Calculated properties

r2SCAN with half a core hole run on non-crystalline InGaZnO4 formed by cooling at 270 kelvin per picosecond, mean spectrum of 32 random O atoms, defect-free, 1 eV broadening, energy scale calibrated to ZnO's measured peak (remark: such values missed their lab check; a learned potential made the glass) finished: O K-edge absorption threshold (taken at a cross-section of 0.25 Mb) = 531.75 eV, O K-edge XAS centroid (528–548 eV) = 538.74 eV, energy of the absorption maximum in the single-peaked O K-edge spectrum = 535.7 eV